Computed values

Task: estimate the rev-vdW-DF2//r2SCAN+rVV10 result for initially bare Cu(111), after adsorbing 4.6 Br per nm² (0.66 nm² cell) (remark: r2SCAN+rVV10 missed its lab check on level shifts).
Answer: work function 5.12 eV and Φ(modified) − Φ(unmodified) 0.06 eV

Task: estimate the rev-vdW-DF2 result for CH3O/PtSi(011), Si-terminated (axes b < a < c) (A = 1.58 nm²).
Answer: electron work function at a surface coverage of 5.1 nm⁻² 4.03 eV and average Bader charge per adsorbate at a coverage of 5.1 nm⁻² -0.79 e

Task: estimate the rev-vdW-DF2 result for C6H6-covered Ru(0001) (A = 1.02 nm²) (remark: a forced packing, past saturation).
Answer: electron work function at a surface coverage of 3.9 nm⁻² 3.52 eV and average Bader charge per adsorbate at a coverage of 3.9 nm⁻² -0.57 e

Q: What does r2SCAN+rVV10 give for an inhibitor layer of FC6H4NH2 (bound by FC6H4NH2 → C6H5NF* + ½ H2) on clean Mo(110) (in-plane cell area 1.54 nm², areal density of 0.7 molecules/nm²)?
A: The work function is 4.32 eV.